* Mg$_{2}$Ga [Pnma]: r²SCAN principal component of the electric field gradient at the gallium site 7.76 ×10²¹ V/m², asymmetry parameter of the electric field gradient at Ga 0.51, absolute value of the nuclear quadrupole coupling constant of gallium 32.1 MHz, position of the highest-frequency peak in the gallium NQR spectrum 16.7 MHz
* URuSn [P-62m]: r²SCAN principal component of the electric field gradient at the tin site -8.86 ×10²¹ V/m², asymmetry parameter of the electric field gradient at Sn 0.12
* LiCe4Ge4 [Pnma]: r²SCAN mean Bader charge on lithium atoms 0.86 e, mean Bader charge on cerium atoms 1.35 e, mean Bader charge on germanium atoms -1.57 e
* Ba$_{2}$Sr$_{2}$Bi$_{2}$Se [I4/mmm]: r²SCAN+rVV10 mean atomic volume 41.8 Å³ per atom
* Nb$_{5}$Ru$_{6}$Sn [Immm]: r²SCAN average interband ε₂ between 800 and 2500 nm 40
* Zr$_{9}$Ni$_{2}$P$_{4}$ [P4/mbm]: r²SCAN 4d-projected electron count per Zr site in the occupied bands 3.1, centre of gravity of the occupied Zr 4d states with respect to the Fermi energy -1.89 eV, 3d-projected electron count per Ni site in the occupied bands 8.8, centre of gravity of the occupied Ni 3d states with respect to the Fermi energy -2.29 eV, 3p-projected electron count per P site in the occupied bands 3.8, centre of gravity of the occupied P 3p states with respect to the Fermi energy -4.16 eV
* VCoB [P-62m]: r²SCAN J$_{s}$ 0.66 T, degree of spin polarisation at the Fermi energy 47 %
* YRhPtSi2 [I-4m2]: r²SCAN unscreened free-carrier plasma energy ħω_p 4.03 eV, smallest eigenvalue of the unscreened plasma frequency tensor 3.39 eV, lowest-energy plasmon 16.92 eV, negative of the ratio of the real to the imaginary part of the permittivity at 633 nm 0.17, fraction of incident sunlight absorbed by an opaque specimen 43 %, VLT (10 nm film) 30 %
* SrMgNiGe$_{2}$ [I-4m2]: r²SCAN density of electronic states at ε$_{F}$ 0.45 per eV per atom
* Ba(H2PO4)2 [Pccn]: r²SCAN mean Bader charge on barium atoms 1.73 e, mean Bader charge on hydrogen atoms 0.67 e, mean Bader charge on phosphorus atoms 3.87 e, mean Bader charge on oxygen atoms -1.52 e
* lacunar spinel AlMo$_{4}$S$_{8}$ [F-43m]: r²SCAN d$_{NN}$(Al–S) 2.27 Å, d$_{NN}$(Mo–S) 2.34 Å
* YPdF6 [P-1]: r²SCAN C$_{45}$ -1.3 GPa, C$_{46}$ -6.7 GPa, C$_{56}$ 15.3 GPa
* BaCu$_{2}$CoSe$_{4}$ [Ama2]: r²SCAN principal component of the electric field gradient at the barium site 5.83 ×10²¹ V/m², asymmetry parameter of the electric field gradient at Ba 0.54, absolute value of the nuclear quadrupole coupling constant of barium 33.3 MHz, position of the highest-frequency peak in the barium NQR spectrum 17.4 MHz, principal component of the electric field gradient at the copper site 2.43 ×10²¹ V/m², asymmetry parameter of the electric field gradient at Cu 0.07
* Mn$_{3}$NiRh$_{4}$ [Pmmm]: r²SCAN principal component of the electric field gradient at the nickel site -0.66 ×10²¹ V/m², asymmetry parameter of the electric field gradient at Ni 0.87, absolute value of the nuclear quadrupole coupling constant of nickel 2.59 MHz, position of the highest-frequency peak in the nickel NQR spectrum 1.45 MHz
* chalcopyrite TlCuSe$_{2}$: r²SCAN mean Bader atomic volume of thallium 26.9 Å^3, mean Bader atomic volume of copper 15.5 Å^3, mean Bader atomic volume of selenium 30.1 Å^3
* Zr$_{4}$ZnC$_{3}$ [P6$_{3}$/mmc]: r²SCAN imaginary part of the interband dielectric function at 0.5 eV 57, imaginary part of the interband dielectric function at 0.75 eV 37, imaginary part of the interband dielectric function at 1 eV 37, imaginary part of the interband dielectric function at 1.25 eV 29, imaginary part of the interband dielectric function at 1.5 eV 12, imaginary part of the interband dielectric function at 2 eV 9.6
* ZrTa$_{2}$Ir$_{2}$Ga$_{2}$ [R-3m]: r²SCAN CIELAB lightness L* 74, a* value 0.00, yellowness (b*) -4, C* 4
* Cs3In2Br9 [P63/mmc]: r²SCAN+rVV10 5p-projected electron count per Cs site in the occupied bands 6.0, occupied Cs 5p band center relative to the valence band maximum -6.53 eV, 5s-projected electron count per In site in the occupied bands 0.9, occupied In 5s band center relative to the valence band maximum -5.47 eV, 5p-projected electron count per In site in the occupied bands 1.5, 4p-projected electron count per Br site in the occupied bands 5.5
* Y$_{5}$Au$_{2}$Sn [I4/mcm]: r²SCAN real part of the relative permittivity at 633 nm -3.8, imaginary part of the relative permittivity at 633 nm 13
* AuCu3-type YPt$_{3}$: r²SCAN density of electronic states at ε$_{F}$ 0.72 per eV per atom
* TiNb$_{2}$B$_{6}$ [P6/mmm]: r²SCAN mean Bader charge on titanium atoms 1.51 e, mean Bader charge on niobium atoms 1.42 e, mean Bader charge on boron atoms -0.73 e
* Ce$_{3}$Si$_{2}$S$_{8}$Br [C2/c]: r²SCAN E$_{form}$ -1.75 eV atom⁻¹
* K2TlRuBr6 [P-1]: r²SCAN+rVV10 Ru-projected spin moment magnitude from a calculation with spin-orbit coupling 0.77 Bohr magnetons
* Sr$_{3}$CaBr$_{6}$Cl$_{2}$ [C2/m]: r²SCAN+rVV10 4p-projected electron count per Br site in the occupied bands 5.8, occupied Br 4p band center relative to the valence band maximum -1.09 eV, 3p-projected electron count per Cl site in the occupied bands 5.8, occupied Cl 3p band center relative to the valence band maximum -1.65 eV